Simulation summary

monoclinic HfO2, vacancy–F complex (V_O–F_O), charge -2, spin 1/2, on the O site with 4 Hf at a mean 2.20 Å and the O site with 3 Hf at a mean 2.08 Å, about C1 symmetry, nucleus: Hf with 7 O at 2.06 to 2.23 Å, 3.95 Å from the atom with the most spin
functional: PBEsol on HSE06 geometries
remark: hardly checked against measurements for such a metal; the orbital term is left out, and may be large; the isotropic part lacks core polarization
isotropic hyperfine coupling constant of ¹⁷⁷Hf: 21.3 MHz
b(¹⁷⁷Hf) in A∥ = a + 2b: -0.90 MHz